| Crystal | Space group | Method | Result |
|---|---|---|---|
| KNi2S2 | I4/mmm | r2SCAN | shear modulus 29.8 GPa; Young's modulus of elasticity 74.4 GPa; lateral contraction ratio ν 0.25; calculated density 4.06 g/cm3; modulus of hydrostatic compression 47.8 GPa; elastic anisotropy (universal index) 0.42 |
| Nb2Pd8Ga | Immm | r2SCAN | mean Bader effective charge Q_B of Nb 1.51 e; mean Bader effective charge Q_B of Pd -0.46 e; mean Bader effective charge Q_B of Ga 0.64 e |
| F4LiOV | P2_1/c | r2SCAN | lithium electric field gradient (V_zz) -0.037 ×10²¹ V/m²; electric field gradient asymmetry η at the lithium nucleus 0.95; magnitude of the Li quadrupole coupling constant 0.036 MHz; highest Li NQR frequency 0.020 MHz; vanadium electric field gradient (V_zz) 1.86 ×10²¹ V/m²; electric field gradient asymmetry η at the vanadium nucleus 0.72 |
| As2NiRhSr | I-4m2 | r2SCAN | spectral width of the hyperbolic regime 0.00 eV; ⟨ε_2^inter⟩ (800–2500 nm) 24 |
| FeHf4NiP2 | Pm | r2SCAN | Fermi-level density of states g(E_F) in the presence of SOC 0.54 per eV per atom; cohesive energy including spin-orbit coupling 5.91 eV/atom |
| Cl6Cs3MnNa | R-3c | r²SCAN+U+rVV10 | mean atoms-in-molecules (AIM) basin volume for Cs 37.1 Å3; mean atoms-in-molecules (AIM) basin volume for Na 9.7 Å3; mean atoms-in-molecules (AIM) basin volume for Mn 11.4 Å3; mean atoms-in-molecules (AIM) basin volume for Cl 33.6 Å3 |
| Nb3Ga2 | P4/mbm | r2SCAN | mean Bader effective charge Q_B of Nb 0.67 e; mean Bader effective charge Q_B of Ga -1.00 e |
| Br6NaRbU | P-31c | r²SCAN+U | effective mass of electrons 36.00 mₑ |